DFT results

Meep, on r2SCAN+rVV10 gives Tm₄Bi₃Te [No. 65] a wire-grid extinction ratio at 193 nm of 20.2 dB and a wire-grid transmittance at 193 nm of 30 %.
Meep, on r2SCAN gives MgMn₂Si₂ [No. 139] a wire-grid extinction ratio at 193 nm of 20.3 dB and a wire-grid transmittance at 193 nm of 29 %.
Meep, on r2SCAN with the gap of HSE06 predicts that MgCuAs [No. 129] has a wire-grid extinction ratio at 193 nm of 20.3 dB and a wire-grid transmittance at 193 nm of 35 %.
Meep, on r2SCAN with the gap of HSE06 predicts that alpha-Na₂UO₄ has a wire-grid extinction ratio at 193 nm of 14.8 dB and a wire-grid transmittance at 193 nm of 41 %.
Meep, on r2SCAN+rVV10 with the gap of HSE06 predicts that SrBi₂O₄ [No. 12] (gap: HSE06, wavelength: 193, period: 100, width: 30, height: 100) has a wire-grid extinction ratio at 193 nm of 25.3 dB and a wire-grid transmittance at 193 nm of 42 %.
Meep, on r2SCAN predicts that Tb₄IrAg [No. 216] (gap: HSE06, wavelength: 193, period: 100, width: 30, height: 150) has a wire-grid extinction ratio at 193 nm of 13.9 dB and a wire-grid transmittance at 193 nm of 25 %.
Meep, on r2SCAN+rVV10 predicts that TaNb₄C₄ [No. 12] has a wire-grid extinction ratio at 193 nm of 26.1 dB and a wire-grid transmittance at 193 nm of 30 %.
Meep, on r2SCAN with the gap of HSE06 predicts that MgSbF₅ [No. 14] has a wire-grid extinction ratio at 193 nm of 4.2 dB and a wire-grid transmittance at 193 nm of 76 %.